Computed values

compound & symmetry & system & functional & remark & result \\
\hline
tetragonal tantalum carbide Ta$_{4}$C$_{5}$ & I4/m & (001) surface, d$_{slab}$ = 6.6 Å & GGA-PBE & - & calculated band gap 0.00 eV \\
triclinic Cd$_{8}$Zn$_{3}$HgS$_{2}$Se$_{10}$ & P1 & As$_{Se}$ (site 4 of 10), 1/10 substitution & r²SCAN & doubtful: it includes the strain energy of another functional's geometry & substitution energy 1.93 eV \\
rhombohedral scandium orthoaluminate & R$\bar{3}$ & neutral V$_{Sc}$, 40-atom cell, μ$_{i}$ = μ$_{i}$(pure element) & MACE-MPA-0 (machine-learned potential) & - & defect formation energy 11.47 eV \\
monoclinic cesium rubidium potassium selenide CsRbK$_{2}$Se$_{6}$ & Cm & - & revPBE & - & calculated band gap 0.72 eV \\
tetragonal GaScPN & I$\bar{4}$m2 & - & MACE-MPA-0 (machine-learned potential) & - & energy of formation -0.64 eV per atom \\
orthorhombic Ag-Cu-Sn compound Ag$_{2}$CuSn & Pmn2$_{1}$ & (100) surface, d$_{slab}$ = 6.9 Å & GGA-PBE & - & density of states within about 0.2 eV of the Fermi level 0.336 states/eV per atom \\
HfWO4 & P21 & (001) surface, 10.3 Å film & GGA-PBEsol & - & surface energy 2.29 J/m² \\
tetragonal Ti-Nb-Ru compound TiNbRu$_{2}$ & P4/mmm & (110) surface, d$_{slab}$ = 8.6 Å & AM05 & doubtful & density of states within about 0.2 eV of the Fermi level 0.764 states/eV per atom \\
trigonal In$_{2}$SeS & P$\bar{3}$m1 & two-dimensional crystal, thickness 1 layer & HSEsol & - & calculated band gap 2.56 eV \\
tetragonal barium hafnium zirconium oxide Ba$_{2}$HfZrO$_{6}$ & P4/mmm & neutral F$_{i}$, 30 atoms/cell & GGA-PBEsol & - & net spin moment of the cell 1 μB; largest spin moment on one atom 0.491 μB \\
cubic Si$_{4}$GeC$_{3}$ & P$\bar{4}$3m & neutral C$_{Ge}$, 32-atom cell, μ$_{i}$ = μ$_{i}$(pure element) & GGA-PBEsol & - & defect formation energy -3.00 eV \\
rock-salt cadmium monoxide & - & - & GGA-PBE & doubtful & density of states within about 0.4 eV of the Fermi level 0.049 states/eV per atom \\